Computed values

We ran Stillinger-Weber (force field) on Zn3S2Se (P3m1) (+3% biaxial strain in the (0001) plane, other dimensions held) and found that its strain energy Es is 21.04 meV/atom and its half-trace of the in-plane stress tensor (compression negative) is 5.167 GPa.
When MgZrIrIn (F-43m) ((001) plane strained biaxially by +3%, remaining dimensions unchanged) is calculated with PBEsol, the strain energy Es is 25.88 meV/atom and the half-trace of the in-plane stress tensor (compression negative) is 7.635 GPa.
We ran GFN1-xTB (tight binding) on ordered Ge0.125Si0.875 (I-42m) ((001) plane strained biaxially by +3%, remaining dimensions unchanged) and found that its strain energy Es is 20.34 meV/atom and its half-trace of the in-plane stress tensor (compression negative) is 4.354 GPa.
When RbK3Zn2As2H2 (Pm) (-2.4% uniaxial strain along [001]) is calculated with LDA, the strain energy Es is 0.993 meV/atom and the uniaxial stress (tension positive) is -0.543 GPa.
When Cu2GeSSe2 (Cmc21) ((010) biaxial strain, ε = +1.2%) is calculated with MACE-MPA-0 (machine-learned potential), the strain energy Es is 1.847 meV/atom and the half-trace of the in-plane stress tensor (compression negative) is 1.162 GPa.
We ran MACE-MPA-0+D3(BJ) (machine-learned potential) on SmYO2Br2 (Imma) ((001) plane strained biaxially by +1%, remaining dimensions unchanged) and found that its strain energy Es is 2.168 meV/atom and its half-trace of the in-plane stress tensor (compression negative) is 1.633 GPa.
When ordered Cd0.25Zn0.75S0.75Te0.25 (P3m1) (+1.5% strain applied along the [1-100] axis) is calculated with PET-MAD-S 1.6 (machine-learned potential), the strain energy Es is 1.094 meV/atom and the uniaxial stress (tension positive) is 1.016 GPa.
When SnSi5 (I-4m2) ([001] axis strained by +3%, remaining dimensions unchanged) is calculated with GFN1-xTB (tight binding), the strain energy Es is 7.689 meV/atom and the uniaxial stress (tension positive) is 3.437 GPa.
We ran LDA on InAl2NAs2 (P3m1) ((0001) biaxial strain, ε = -3%) and found that its strain energy Es is 20.99 meV/atom and its half-trace of the in-plane stress tensor (compression negative) is -5.920 GPa.
When ScInGaN3 (P3m1) (+1.5% strain applied along the [0001] axis) is calculated with PBEsol, the strain energy Es is 2.720 meV/atom and the uniaxial stress (tension positive) is 5.367 GPa.
When rock-salt tin monoselenide ([110] axis strained by +2.4%, remaining dimensions unchanged) is calculated with HSE12s, the strain energy Es is 4.346 meV/atom and the uniaxial stress (tension positive) is 2.110 GPa.
We ran SG4 on CsCl-type CoGa (-1% strain applied along the [001] axis) and found that its strain energy Es is 0.546 meV/atom and its uniaxial stress (tension positive) is -1.355 GPa.
We ran r2SCAN on Cs2GeF2Cl4 (I4/mmm) ((001) biaxial strain, ε = +3%) and found that its strain energy Es is 2.125 meV/atom and its half-trace of the in-plane stress tensor (compression negative) is 0.370 GPa.
We ran optB88-vdW on wurtzite CdS (P63mc) (+2% uniaxial strain along [0001]) and found that its strain energy Es is 1.822 meV/atom and its uniaxial stress (tension positive) is 1.268 GPa.
When SrIn2O4 (Pnma) (-1.6% biaxial strain in the (001) plane) is calculated with PBEsol, the strain energy Es is 5.343 meV/atom and the half-trace of the in-plane stress tensor (compression negative) is -4.137 GPa.
We ran SevenNet-0 (machine-learned potential) on zinc metatitanate (P-1) ((001) biaxial strain, ε = +2%) and found that its strain energy Es is 3.991 meV/atom and its half-trace of the in-plane stress tensor (compression negative) is 2.153 GPa.
We ran PBEsol on RbSrCO3F (P-6m2) (+1% biaxial strain in the (10-10) plane) and found that its strain energy Es is 0.957 meV/atom and its half-trace of the in-plane stress tensor (compression negative) is 0.914 GPa.
When Cu3Au-type Mn3Ge ((001) plane strained biaxially by +2%, remaining dimensions unchanged) is calculated with HSEsol (remark: doubtful), the strain energy Es is 6.392 meV/atom and the half-trace of the in-plane stress tensor (compression negative) is 3.200 GPa.
We ran r2SCAN on zinc-blende Si0.5Ge0.5 (+2.25% strain applied along the [110] axis) and found that its strain energy Es is 5.133 meV/atom and its uniaxial stress (tension positive) is 3.384 GPa.
When Ga3PSb2 (P3m1) ([0001]–[11-20] shear strain: +3%) is calculated with PET-OMat-S (machine-learned potential), the strain energy Es is 1.929 meV/atom and the shear stress τ is 0.787 GPa.
We ran r2SCAN+D4 on Cs2AgAs (Cmcm) ((001) plane strained biaxially by +4.5%, remaining dimensions unchanged) and found that its strain energy Es is 18.05 meV/atom and its half-trace of the in-plane stress tensor (compression negative) is 1.540 GPa.
We ran PET-OMat-S (machine-learned potential) on CaCo2O6 (P-31m) (+1.5% strain applied along the [11-20] axis) and found that its strain energy Es is 1.009 meV/atom and its uniaxial stress (tension positive) is 1.720 GPa.
We ran SevenNet-0 (machine-learned potential) on ordered Mg0.4Cd0.6Se0.6Te0.4 (R3m) (-1.2% strain applied along the [0001] axis) and found that its strain energy Es is 0.668 meV/atom and its uniaxial stress (tension positive) is -0.564 GPa.
When sphalerite zinc telluride ([110]–[001] shear strain: +4.5%) is calculated with PET-OMat-S+D3(BJ) (machine-learned potential), the strain energy Es is 5.175 meV/atom and the shear stress τ is 1.350 GPa.